[r²SCAN] Gd16Ir4In4O (space group F-43m): NN Gd–O separation = 2.52 Å, NN Gd–Ir separation = 2.83 Å, nearest-neighbour In–In distance = 3.17 Å
[r²SCAN] Sr2PtAu3Ge4 (space group P-4m2): NN Au–Ge separation = 2.56 Å, NN Pt–Ge separation = 2.58 Å, NN Sr–Au separation = 3.42 Å
[r²SCAN] Tl2OsO2F4 (space group C2/m): NN Os–O separation = 1.74 Å, NN Os–F separation = 1.98 Å, NN Tl–F separation = 2.93 Å
[r²SCAN+U] Sr2GdWO6 (space group C2/m): NN W–O separation = 1.92 Å, NN Gd–O separation = 2.26 Å, NN Sr–O separation = 2.54 Å
[r²SCAN] ordered Ba0.5Ca0.5Au (space group P63/mmc): NN Ca–Au separation = 2.99 Å, NN Ba–Au separation = 3.45 Å
[r²SCAN] La4Pt3Ag (space group Pmm2): NN La–Pt separation = 2.93 Å, NN Pt–Ag separation = 2.98 Å
[r²SCAN] Ba2ReH7 (space group Fmm2): NN Re–H separation = 1.69 Å, NN Ba–H separation = 2.52 Å
[r²SCAN] Ni6Ga2N (space group P4/mmm): NN Ni–N separation = 1.84 Å, NN Ni–Ga separation = 2.47 Å
[r²SCAN] Zr4Co2In3Ga2 (space group P2/m): NN Co–Ga separation = 2.58 Å, NN Zr–Co separation = 2.63 Å, NN Co–In separation = 2.79 Å, NN In–Ga separation = 2.87 Å
[r²SCAN+rVV10] ordered Cs1.5K0.5AuAs (space group Pm): NN Au–As separation = 2.50 Å, NN K–Au separation = 3.51 Å, NN Cs–As separation = 3.57 Å, NN Cs–K separation = 3.61 Å, NN Cs–Au separation = 3.66 Å
[r²SCAN+rVV10] NaOH·4H2O (space group C2): NN O–H separation = 0.97 Å, NN Na–O separation = 2.32 Å
[r²SCAN+U] Fe(NH3)2PO4 (space group P21/c): NN N–H separation = 1.01 Å, NN P–O separation = 1.54 Å, NN Fe–O separation = 1.99 Å
[r²SCAN] TaCoAl (space group P-62m): NN Co–Al separation = 2.41 Å, NN Ta–Co separation = 2.63 Å
[r²SCAN+rVV10] Ba2FeAs2 (space group Ibam): NN Fe–As separation = 2.53 Å, NN Ba–Fe separation = 3.29 Å
[r²SCAN] Sr2Pd6AuGe (space group C2/m): NN Pd–Ge separation = 2.43 Å, NN Pd–Au separation = 2.70 Å, NN Sr–Pd separation = 3.14 Å
[r²SCAN+rVV10] C2H7N11 (space group P-1): NN H–N separation = 1.01 Å, nearest-neighbour N–N distance = 1.13 Å, NN C–N separation = 1.32 Å